DFT (PBEsol) gives tetragonal MgFePd6 [P4/mmm] ((001) biaxial strain, ε = +1%) an energy relative to the unstrained cell of 1.242 meV/atom and a mean in-plane stress, positive in tension of 1.420 GPa.